Calculations on Ni2CaTeO6 (R3) with r²SCAN+U yield a vibrational free energy F_vib at T = 50 K of 68 meV atom⁻¹, a vibrational free energy F_vib at T = 100 K of 67 meV atom⁻¹, a vibrational free energy F_vib at T = 200 K of 59 meV atom⁻¹, a vibrational free energy F_vib at T = 298 K of 45 meV atom⁻¹, a vibrational free energy F_vib at T = 600 K of -37 meV atom⁻¹ and a vibrational free energy F_vib at T = 1000 K of -200 meV atom⁻¹.